DFT results

crystal	space group	functional	result
bismuth arsenate (BiAsO4)	#15	r2SCAN+rVV10	net moment 0.00 μB/atom
B2NTa2	#187	PBEsol	bulk modulus 331 GPa
CdSTeZn	#29	Boltzmann equation in r2SCAN	share of the lattice thermal conductivity that is tunnelling between modes at 300 K by the Boltzmann equation in r2SCAN 2.80 %; ratio of the best direction's lattice thermal conductivity to the worst's at 300 K by the Boltzmann equation in r2SCAN 1.26; lattice thermal conductivity in its worst direction at 300 K by the Boltzmann equation in r2SCAN 3.02 W/(m K); mean width of the phonons, as a share of their frequency, at 300 K by the Boltzmann equation in r2SCAN 1.66 %; mean lattice thermal conductivity in r2SCAN at 300 K 3.5 W/(m K)
B6Mg2Ru	#55	r2SCAN, with independent particles	film's extinction coefficient k at 248 nm 2.07; film's refractive index n at 248 nm 2.16